cubic trisilver phosphate, holes by r2SCAN + spin-orbit coupling (remark: The undoped crystal's own electrons and holes change the coefficient by 10 μV/K or more up to 10¹⁸ per cm³ at 600 K and up to 10²⁰ at 900 K, and the second set's often at heavier doping and lower temperature too. Those values, of which some even have their sign reversed, hang on the gap, and on giving electrons and holes the same relaxation time. r2SCAN usually makes a gap too narrow. HSE06 gives these bands a gap of 1.76 eV) → Seebeck coefficient S at room temperature and doping concentration 1e+18 cm⁻³ 655 uV/K, Seebeck coefficient S at room temperature and doping concentration 1e+19 cm⁻³ 457 uV/K, Seebeck coefficient S at room temperature and doping concentration 1e+20 cm⁻³ 264 uV/K, Seebeck coefficient S at room temperature and doping concentration 1e+21 cm⁻³ 109 uV/K
BiNiSbO6 (space group No. 102), at T = 300 K by r2SCAN+U → cubic-to-harmonic force ratio in percent at classical thermal displacements 14, Γ_4ph as a percentage of Γ_total for heat-carrying phonons 4, percent of lattice heat conduction due to interband phonon tunneling 2
thallium indium sulfide (space group No. 166), holes by r2SCAN + spin-orbit coupling (remark: The undoped crystal's own electrons and holes change the coefficient by 10 μV/K or more up to 10¹⁸ per cm³ at 900 K, and the second set's often at heavier doping and lower temperature too. Those values hang on the gap, and on giving electrons and holes the same relaxation time. r2SCAN usually makes a gap too narrow. HSE06 gives these bands a gap of 1.21 eV) → Seebeck coefficient S at room temperature and doping concentration 1e+18 cm⁻³ 464 uV/K, Seebeck coefficient S at room temperature and doping concentration 1e+19 cm⁻³ 268 uV/K, Seebeck coefficient S at room temperature and doping concentration 1e+20 cm⁻³ 96 uV/K, Seebeck coefficient S at room temperature and doping concentration 1e+21 cm⁻³ 24 uV/K
ilmenite-type TlSbO3 (space group No. 148), at T = 300 K by r2SCAN+rVV10 → median speed of the phonons responsible for heat conduction along the hardest heat-flow direction 0.74 km s⁻¹, median relaxation time of heat-carrying phonons along the lowest-κ direction 10 ps
Ba2CrO4 (space group P21/c) by r2SCAN+U and HSE06 → high-frequency dielectric constant 3.74, phonon contribution to the static permittivity 16.5, n 1.93, optical anisotropy Δn 0.078, sub-bandgap reflectance 0.101, electronic contribution to the polarizability 13.6 Å³ per formula unit
barium oxide chloride (space group No. 186) by r2SCAN and r2SCAN+rVV10 (remark: signs depend on the cell's orientation) → electronic part of the linear electro-optic coefficient r13 0.05 pm/V, electronic part of the linear electro-optic coefficient r33 -0.24 pm/V, electronic part of the linear electro-optic coefficient r51 0.05 pm/V
CaSnV2O8 (space group C2/m), holes by r2SCAN + spin-orbit coupling → Seebeck coefficient S at T = 900 K and doping concentration 1e+18 cm⁻³ 776 uV/K, Seebeck coefficient S at T = 900 K and doping concentration 1e+19 cm⁻³ 578 uV/K, Seebeck coefficient S at T = 900 K and doping concentration 1e+20 cm⁻³ 381 uV/K, Seebeck coefficient S at T = 900 K and doping concentration 1e+21 cm⁻³ 193 uV/K
Zn5Te4S (space group Imm2), electrons by HSE06 + spin-orbit coupling → Seebeck coefficient S at T = 600 K and doping concentration 1e+18 cm⁻³ -346 uV/K, Seebeck coefficient S at T = 600 K and doping concentration 1e+19 cm⁻³ -165 uV/K, Seebeck coefficient S at T = 600 K and doping concentration 1e+20 cm⁻³ -64 uV/K